Calculated properties

DFT (LDA) run on Ba4TeSeH4 (Cmmm) finished: Debye temperature derived from elastic moduli = 225.0 K
DFT-HSE06 run on Cs2ZnSnTe3Se (Cm) finished: Debye temperature derived from elastic moduli = 128.8 K
DFT-PBEsol run on Zr3RuO (Cmcm) finished: Debye temperature derived from elastic moduli = 403.4 K
DFT (LDA) run on Sc2AsPO6 (R3m) finished: Debye temperature derived from elastic moduli = 408.6 K
DFT-r2SCAN run on Bi3GaO6 (P21/c) finished: Debye temperature derived from elastic moduli = 327.8 K
DFT-PBEsol run on Ba2AgCu (P2_1/m) finished: Debye temperature derived from elastic moduli = 145.8 K
DFT-r2SCAN run on Nb4RuRhAl6 (P-3m1) finished: Debye temperature derived from elastic moduli = 522.8 K
DFT-PBEsol run on Nb2MoGe6 (C222) finished: Debye temperature derived from elastic moduli = 494.5 K
DFT-PBEsol run on Hf3NbCN2 (Imm2) finished: Debye temperature derived from elastic moduli = 447.0 K
DFT-PBEsol run on Mg6Sn5Bi (Immm) finished: Debye temperature derived from elastic moduli = 168.5 K
DFT-PBEsol run on MgLi2SiSe4 (I-42m) finished: Debye temperature derived from elastic moduli = 240.6 K
DFT-PBEsol run on Sc6CuSe2 (P-62m) finished: Debye temperature derived from elastic moduli = 395.4 K